Calculated properties

near-interface Si dangling bond with three C neighbours in SiO2 on the polar 4H-SiC surfaces, 0.8 Å into the 4H-SiC from interface 1, the Si face, (0001), of 4H-SiC against SiO2, total charge -1, reaction: Si-H + H in a bond of the channel → bare Si + H2; HSE06 (remark: one path at one site in one model; the bonds that change differ from those named; an end point may not be fully relaxed; the reactants have a lower arrangement; this method missed its lab check); energy of the initial state relative to the neutral dangling bond alone, H2 in the gas and an electron at the conduction edge of 4H-SiC 0.77 eV